(101) face of alpha-cristobalite SiO2 with 2.4 O-bound trimethylsilyl groups and 2.4 OH groups per square nanometre, C atom (in a molecule with no bond to the surface; bonded to 3 C) of intact adsorbed benzaldehyde, coverage 0.61 per nm² by PBEsol ΔSCF on r2SCAN+rVV10 geometries (remark: its lab check passed, but had no case like this; one of several forms of this termination; at best metastable, as a reacted form is lower) -> C 1s binding energy (referenced to the vacuum level of the adsorbate-free surface, calibrated to one measured line) 290.29 eV
TiN(111), with a full layer of NH in the places of the next N, C atom (in CO2; bonded to 2 O, and to N of the surface) of reacted CO2 (turned into CHNO2 (with NH from the slab, on Ti)), coverage 1.08 per nm² by r2SCAN ΔSCF on r2SCAN+rVV10 geometries (remark: its lab check passed, but had no case like this; an idealized termination; other products may be lower) -> C 1s core-level binding energy relative to EF (calibrated against one experimental peak) 288.03 eV
hydroxylated alpha-phase Al2O3 (0001) with 15.3 × 10¹⁴ bridging OH groups per cm², C atom (bonded to 3 H and C; one of 6 alike) of intact adsorbed Al(iBu)3, coverage 0.73 per nm² by r2SCAN ΔSCF on r2SCAN+rVV10 geometries (remark: its lab check passed, but had no case like this) -> C 1s binding energy (referenced to the vacuum level of the adsorbate-free surface, calibrated to one measured line) 288.63 eV
adsorbate-free W (110) facet, C atom (bonded to 3 H and Si; one of 3 alike) of intact adsorbed SiMe3(NEt2), coverage 0.88 per nm² by PBEsol ΔSCF on r2SCAN+rVV10 geometries (remark: its lab check passed, but had no case like this) -> C 1s core-level binding energy relative to EF (calibrated against one experimental peak) 284.13 eV
hydroxyl-terminated wurtzite ZnO(0001) with bridging OH at a surface density of 5.6 nm⁻², C atom (in C3H9Sn; bonded to 3 H and Sn; one of 3 alike) of the adsorbed product of the step O-H* + SnMe4 → O-SnMe3* + CH4, coverage 0.92 per nm² by PBEsol ΔSCF on r2SCAN+rVV10 geometries (remark: its lab check passed, but had no case like this; the slab has an unscreened polarization field; the slab's own field lowers the top's lines by roughly 0.2 eV against the substrate's; the product may have lower forms) -> C 1s binding energy (referenced to the vacuum level of the adsorbate-free surface, calibrated to one measured line) 288.28 eV
bare monoclinic HfO2(-111), C atom (bonded to 3 H and N; one of 3 alike) of intact adsorbed NMe3, coverage 0.76 per nm² by PBEsol ΔSCF on r2SCAN+rVV10 geometries (remark: its lab check passed, but had no case like this) -> C 1s binding energy (referenced to the vacuum level of the adsorbate-free surface, calibrated to one measured line) 291.19 eV
bare Al(111), C atom (in C8H13Pt; bonded to H, 2 C and Pt; one of 4 alike) of the adsorbed product of the step Pt(MeCp)Me3 → Pt(MeCp)Me2* + Me*, coverage 0.91 per nm² by RPBE ΔSCF on r2SCAN+rVV10 geometries (remark: its lab check passed, but had no case like this; the product may have lower forms) -> C 1s core-level binding energy relative to EF (calibrated against one experimental peak) 284.46 eV
adsorbate-free Cu (111) facet, C atom (bonded to 2 H and 2 C; one of 4 alike) of intact adsorbed HexSH, coverage 0.67 per nm² by PBEsol ΔSCF on r2SCAN+rVV10 geometries (remark: its lab check passed, but had no case like this) -> C 1s core-level binding energy relative to EF (calibrated against one experimental peak) 284.48 eV
bare Ir(111), C atom (bonded to 3 H and C; one of 3 alike) of intact adsorbed tBuNH2, coverage 0.98 per nm² by RPBE ΔSCF on r2SCAN+rVV10 geometries (remark: its lab check passed, but had no case like this) -> C 1s core-level binding energy relative to EF (calibrated against one experimental peak) 284.41 eV
clean (101)-oriented anatase-type TiO2 surface, C atom (bonded to H and 2 C) of intact adsorbed acetylacetone (enol), coverage 0.86 per nm² by r2SCAN ΔSCF on r2SCAN+rVV10 geometries -> C 1s binding energy (referenced to the vacuum level of the adsorbate-free surface, calibrated to one measured line) 290.44 eV
adsorbate-free Ta (110) facet, C atom (in CH3; bonded to 3 H, and to 3 Ta of the surface; one of 2 alike) of reacted GaMe3 (split into CH3Ga (on Ta) and 2 × CH3 (on Ta)), coverage 0.81 per nm² by r2SCAN ΔSCF on r2SCAN+rVV10 geometries (remark: its lab check passed, but had no case like this; other products may be lower) -> C 1s core-level binding energy relative to EF (calibrated against one experimental peak) 284.27 eV
pristine β-Si3N4(10-10), C atom (bonded to O, and to 2 N of the surface) of intact adsorbed CO, coverage 0.76 per nm² by PBEsol ΔSCF on r2SCAN+rVV10 geometries (remark: its lab check passed, but had no case like this; a bond of the surface opens; less sure, as electrons probably drifted into a level that the hole pulls down) -> C 1s binding energy (referenced to the vacuum level of the adsorbate-free surface, calibrated to one measured line) 293.56 eV